ZnGa3ON3 (space group P1)
functional: r²SCAN+rVV10
bulk modulus K: 184 GPa

Ag4Zn4Sn3O12 (space group R3m, No. 160)
functional: r²SCAN
bulk modulus K: 124 GPa

V17S32 (space group P-1)
functional: r²SCAN
bulk modulus K: 40 GPa

CsNa2Hf6N9 (space group C2/m, No. 12)
functional: r²SCAN
bulk modulus K: 133 GPa